Computed values

Q: What does HSE06 hybrid DFT give for the niobium oxide NbO in I-4m2?
A: The calculated band gap is 0.00 eV.
When NbO (NaCl type, Pm-3m) is measured, the band gap is 0 eV (a metal, no gap).

Task: estimate the DD-r²SCANH result for Ge2H6O2S in Cmcm.
Answer: calculated band gap 5.88 eV

Q: What does HSE06 hybrid DFT give for V6NO in R-3 (in the Ti6NO lattice)?
A: The calculated band gap is 0.00 eV.

Q: What does HSE06 hybrid DFT give for the Ca-Mg-Zn-Al compound CaMgZn2Al2 in P-3m1?
A: The calculated band gap is 0.00 eV.

Q: What does r2SCAN meta-GGA give for HfZr4N5 in I4/mmm (-1.2% biaxial strain in the (001) plane)?
A: The calculated band gap is 0.00 eV.

Q: What does MS0 give for Sn4H6Cl10Ge4 in P-1?
A: The calculated band gap is 3.09 eV.

Task: estimate the r2SCAN meta-GGA result for ZnAl2B6 in P6/mmm (P6/mmm order with 42% unlike pairs).
Answer: calculated band gap 0.00 eV

Q: What does r²SCAN+D3(BJ) give for C4H20Cl6Ir2O6 in P-1 (-3% uniaxial deformation along [100])?
A: The calculated band gap is 2.43 eV.

Task: estimate the TM result for the Rh-Sn compound RhSn2 in Cmce (+2% equibiaxial strain in (010)).
Answer: calculated band gap 0.00 eV
Measurements on unstrained RhSn2 (C16, I4/mcm) find a band gap of 0 eV (a metal, no gap).

Q: What does HSE06 hybrid DFT give for ZnTiGeO5 in C2/c?
A: The calculated band gap is 4.56 eV.

Task: estimate the HSE06 hybrid DFT result for GeSc4Se7 in P-3m1 (uniaxial [11-20] strain of +2.25%, laterally clamped).
Answer: calculated band gap 1.73 eV

Q: What does DD-r²SCANH give for the cesium rubidium oxide CsRbO2 in Aem2 (ordered C2 structure with 50% unlike-atom pairs)?
A: The calculated band gap is 4.87 eV.

Q: What does TASK give for Al2B3P4As in R3m ((0001) in-plane biaxial strain of -3%, no out-of-plane cell relaxation)?
A: The calculated band gap is 0.41 eV.

Task: estimate the MGGAC result for the Pt-Ni-Al compound Pt2Ni3Al5 in C2/m (-1.5% equibiaxial strain in (001)).
Answer: calculated band gap 0.00 eV

Task: estimate the HSE06 hybrid DFT result for Mn2CrSe4 in P-42m (remark: doubtful).
Answer: calculated band gap 0.77 eV

Q: What does evGW@r²SCAN give for C6H3Cl3 in C2/c?
A: The calculated band gap is 7.00 eV.